First-principles data

formula; case; method; remark; result
amorphous HfO2 with 6.7 OH per 100 Å² of surface; "tris(cyclopentadienyl)lanthanum adsorbed on a full inhibitor layer of butanethiol (bound by BuSH + OH* → C4H9S* + H2O; 3.3 per nm²), 1.19 nm² cell, gas at 10 Pa"; transition-state theory on optB88-vdW//r2SCAN+rVV10; "not checked against measurements; one patch of a glass that a learned potential made; with estimated vibrations"; log10 θ_eq of the intact molecule at 250 °C, neglecting reactions -1.9
clean C54-TiSi2(001); "reaction C4H9S* + H2 → BuSH + H* at a full inhibitor layer of butanethiol (bound by BuSH → C4H9S* + H*; 5.1 per nm²), 1.57 nm² cell, gas at 10 Pa"; transition-state theory on rev-vdW-DF2//r2SCAN+rVV10; "r2SCAN+rVV10 missed its lab check on layers' densities and losses; the slab has a lower form"; "Arrhenius activation energy for product desorption into the gas phase at 250 °C 1.31 eV; 250 °C desorption rate constant of the gaseous product, as log10(k/s⁻¹) 5.4"
clean Mo(110); "reaction C6H13S* → C6H13* + S* at a full inhibitor layer of hexanethiol (bound by HexSH → C6H13S* + ½ H2; 5.9 per nm²), 1.54 nm² cell"; optB88-vdW//r2SCAN+rVV10; "r2SCAN+rVV10 missed its lab check on layers' densities and losses; the products may lie far above their lowest places"; energy change of reaction, with the products still adsorbed 0.18 eV
bare Ru(10-10); "reaction HfCl4 → HfCl4* (between the inhibitors) at a full inhibitor layer of (dimethylamino)trimethylsilane (bound by SiMe3(NMe2) → SiC5H14N* + ½ H2; 2.2 per nm²), 0.92 nm² cell, gas at 10 Pa"; transition-state theory on optB88-vdW//r2SCAN+rVV10; "not checked against measurements; from a constrained structure, not a true saddle; its electronic state is in doubt; r2SCAN+rVV10's magnetism here may be an artefact; the top may be a constrained point on the way into the layer; with estimated vibrations"; "base-10 logarithm of the per-site net rate in s⁻¹ at 150 °C, assuming no competing reactions 3.9; base-10 logarithm of the per-site net rate in s⁻¹ at 250 °C, assuming no competing reactions 3.3; base-10 logarithm of the per-site net rate in s⁻¹ at 350 °C, assuming no competing reactions 2.7"